{"formula": "4H-SiC", "sg": "P63mc", "case": "interstitial Ni, 4H polytype, charge +1, spin 1/2, about Cs symmetry, nucleus: Si with 4 C at 1.85 to 1.89 Å, 3.79 Å from the atom with the most spin, mean of 2 alike", "xc": "PBEsol on HSE06 geometries", "N↑ − N↓ in the atom's Voronoi cell [electrons]": 0.010}
{"formula": "diamond cubic silicon", "case": "Zn_Si–Cu_i center, charge +1, spin 1, about C3v symmetry, nucleus: Cu with 1 Zn at 2.34 Å and 6 Si at 2.55 to 2.58 Å, part of the defect, 2.58 Å from the atom with the most spin", "xc": "HSE", "remark": "the ground state is unsure; probably depends on the cell's size", "N↑ − N↓ in the atom's Voronoi cell [electrons]": 0.091, "integrated s spin density inside the atomic PAW sphere [electrons]": -0.005, "N_p↑ − N_p↓ in the atom's PAW sphere [electrons]": 0.005, "d-orbital spin population in the atom's PAW sphere [electrons]": 0.079}
{"formula": "α-Al2O3", "sg": "R-3c", "case": "interstitial O, charge -1, spin 1/2, about C2 symmetry, nucleus: Al with 6 O at 1.86 to 1.99 Å, 2.78 Å from the atom with the most spin, mean of 2 alike", "xc": "r²SCAN on HSE06 geometries", "remark": "this charge is never the stable one", "N↑ − N↓ in the atom's Voronoi cell [electrons]": -0.001}
{"formula": "monoclinic hafnium oxide", "sg": "P2_1/c", "case": "V_O–V_O center, charge -3, spin 1/2, on the O site with 4 Hf at a mean 2.20 Å and the O site with 4 Hf at a mean 2.20 Å, about Ci symmetry, nucleus: Hf with 6 O at 2.07 to 2.28 Å, with the most spin, mean of 2 alike", "xc": "r²SCAN on HSE06 geometries", "N↑ − N↓ in the atom's Voronoi cell [electrons]": 0.132}
{"formula": "β-Si3N4", "sg": "P63/m", "case": "interstitial Au, charge -2, spin 1/2, about Cs symmetry, nucleus: Au with 4 Si at 2.54 to 2.68 Å and 7 N at 2.65 to 2.88 Å, part of the defect, 2.68 Å from the atom with the most spin", "xc": "PBEsol on HSE06 geometries", "remark": "this charge is never the stable one", "N↑ − N↓ in the atom's Voronoi cell [electrons]": 0.086}
{"formula": "HfZrO4 (HZO)", "sg": "Pc", "case": "V_O–H_i center, polar orthorhombic phase, Hf and Zr in alternate (001) planes, charge -2, spin 1/2, on the O site with 1 Hf and 2 Zr at a mean 2.11 Å, about C1 symmetry, nucleus: Zr with 1 H at 2.10 Å and 6 O at 2.10 to 2.75 Å, 3.17 Å from the atom with the most spin", "xc": "HSE", "N↑ − N↓ in the atom's Voronoi cell [electrons]": 0.268, "integrated s spin density inside the atomic PAW sphere [electrons]": 0.027, "N_p↑ − N_p↓ in the atom's PAW sphere [electrons]": 0.002, "d-orbital spin population in the atom's PAW sphere [electrons]": 0.174, "f-orbital spin population in the atom's PAW sphere [electrons]": 0.001}
{"formula": "α-quartz SiO2", "sg": "P3221", "case": "C on Si's site next to interstitial H, charge 0, spin 1/2, about C1 symmetry, nucleus: Si with 4 O at 1.60 to 1.61 Å, 2.93 Å from the atom with the most spin", "xc": "r²SCAN on HSE06 geometries", "remark": "this charge is never the stable one", "N↑ − N↓ in the atom's Voronoi cell [electrons]": 0.014}
{"formula": "zinc-blende SiGe", "sg": "F-43m", "case": "B_i, an ordered alloy, charge 0, spin 1/2, about Cs symmetry, nucleus: Si with 4 Ge at 2.32 to 2.41 Å, 2.32 Å from the atom with the most spin, mean of 2 alike", "xc": "r²SCAN on HSE06 geometries", "remark": "this charge is never the stable one", "N↑ − N↓ in the atom's Voronoi cell [electrons]": 0.033}
{"formula": "wurtzite zinc oxide", "sg": "P6_3mc", "case": "N_i, charge +2, spin 1/2, about Cs symmetry, nucleus: O with 4 Zn at 1.93 to 1.97 Å, 2.71 Å from the atom with the most spin, mean of 2 alike", "xc": "r²SCAN on HSE06 geometries", "remark": "this charge is never the stable one", "N↑ − N↓ in the atom's Voronoi cell [electrons]": 0.007}
{"formula": "Si2N2O", "sg": "Cmc21", "case": "C on N's site next to interstitial H, charge -1, spin 1/2, about C1 symmetry, nucleus: Si with 1 O at 1.64 Å, 3 N at 1.74 to 1.84 Å and 1 H at 1.80 Å, 1.8 Å from the atom with the most spin", "xc": "PBEsol on HSE06 geometries", "remark": "this charge is never the stable one", "N↑ − N↓ in the atom's Voronoi cell [electrons]": 0.059}
{"formula": "m-zirconia", "case": "Cu_Zr, charge -2, spin 1/2, about C1 symmetry, nucleus: Cu with 4 O at 1.91 to 2.10 Å, part of the defect and with the most spin", "xc": "DD-PBE0 on HSE06 geometries", "N↑ − N↓ in the atom's Voronoi cell [electrons]": 0.722}
{"formula": "A-lanthanum oxide", "case": "V_O, charge -1, spin 1/2, on the O site with 6 La at a mean 2.73 Å, about C3v symmetry, nucleus: La with 7 O at 2.31 to 2.75 Å, 3.98 Å from the atom with the most spin, mean of 3 alike", "xc": "DD-PBE0 on HSE06 geometries", "remark": "this charge is never the stable one; the defect's images may have set the spin's place", "N↑ − N↓ in the atom's Voronoi cell [electrons]": 0.005}
{"formula": "bixbyite In2O3", "sg": "Ia-3", "case": "Zn on In's site next to interstitial H, charge +1, spin 1/2, on the In site with 6 O at a mean 2.19 Å, about C1 symmetry, nucleus: In with 6 O at 2.13 to 2.29 Å, 4.79 Å from the atom with the most spin", "xc": "HSE", "N↑ − N↓ in the atom's Voronoi cell [electrons]": 0.000, "integrated s spin density inside the atomic PAW sphere [electrons]": -0.002, "d-orbital spin population in the atom's PAW sphere [electrons]": 0.002}